Computed values

1. Y6AsBi3Sb2 in C2: TM (remark: doubtful: it includes the strain energy of another functional's geometry) enthalpy of mixing ΔH_mix from the C2/m end members Y₆AsSb₅ and Y₆AsBi₅ 0.826 meV atom⁻¹